Computed values

ωB97M-V//ωB97X-D3(BJ) run on gaseous SeO2, name: selenium dioxide finished: Se 4p character of the added electron's orbital in the geometry-optimised anion = 51 %, O 2p character of the added electron's orbital in the geometry-optimised anion = 46 %, RMS radius of the excess-electron orbital in the relaxed anion = 1.6 Å
ωB97M-V//ωB97X-D3(BJ) run on gaseous Se(vinyl), name: vinylselenium finished: Se 4p character of the added electron's orbital in the geometry-optimised anion = 80 %, C 2p character of the added electron's orbital in the geometry-optimised anion = 19 %, RMS radius of the excess-electron orbital in the relaxed anion = 1.9 Å